Simulation summary

a free-standing (011) film of 8 cation layers cut from polar orthorhombic (Pca21) Hf0.5Zr0.5O2, polar axis c, Hf and Zr in alternate planes, with 1 × (F⁻ added on the positive face and O replaced by F on the negative face) per 37 Å² cell
functional: one-shot HSE06 on r2SCAN+rVV10 orbitals and geometries
remark: not checked against measurements; the k-mesh can miss a band edge
E_vac − E_CBM(bulk) at the positive polar face: 3.58 eV
electron affinity (EA) based on the bulk conduction band edge, on the face with negative polarisation charge: 1.55 eV

a free-standing (101) film of 8 cation layers cut from polar orthorhombic (Pca21) ZrO2, polar axis c, with 3 HF taken up on each face per 37 Å² cell
functional: one-shot HSE06 on r2SCAN+rVV10 orbitals and geometries
remark: not checked against measurements; it may have no barrier to the lower form; sensitive to the arrangement of H; only metastable; the k-mesh can miss a band edge
E_vac − E_CBM(bulk) at the positive polar face: 0.90 eV
electron affinity (EA) based on the bulk conduction band edge, on the face with negative polarisation charge: 3.12 eV

(11-20) slab in vacuum with 12 cation layers cleaved from bulk wurtzite AlN (space group P6_3mc), pristine surface
functional: r2SCAN+rVV10
remark: not checked against measurements; the k-mesh can miss a band edge
electron affinity (EA) based on the bulk conduction band edge, averaged over the top and bottom surfaces: 1.31 eV

free-standing (011) slab of monoclinic (P21/c) HfO2 with 5 cation layers, pristine surface
functional: one-shot HSE06 on r2SCAN+rVV10 orbitals and geometries
remark: not checked against measurements; the k-mesh can miss a band edge
electron affinity from the bulk band edge for the surface with the higher vacuum level: 1.99 eV
depth of the bulk conduction band minimum below vacuum on the lower-vacuum-level side: 1.41 eV

a free-standing (110) film of 4 cation layers cut from rutile (P42/mnm) TiO2, 2×1 cell, with 1 × (O replaced by 2 F) on each face per 38 Å² cell
functional: one-shot HSE06 on r2SCAN+rVV10 orbitals and geometries
remark: not checked against measurements; one-shot gaps come out too wide in this compound; the k-mesh can miss a band edge
mean of the top- and bottom-surface EAs: 4.91 eV
calculated band gap (counting any surface states): 4.1 eV

free-standing rutile (P42/mnm) SnO2(100) slab with 6 cation layers, 2×1 cell, with 1 × (O replaced by 2 F) on each face per 30 Å² cell
functional: one-shot HSE06 on r2SCAN+rVV10 orbitals and geometries
remark: not checked against measurements; a one-shot gap may be too wide; the k-mesh can miss a band edge
mean of the top- and bottom-surface EAs: 6.82 eV
calculated band gap (counting any surface states): 3.1 eV